Computed values

Within r2SCAN, Ba3Mg2Au4 in C2/m is found to have a resistivity times mean free path along worst axis of 28.2 ×10⁻¹⁶ Ω m².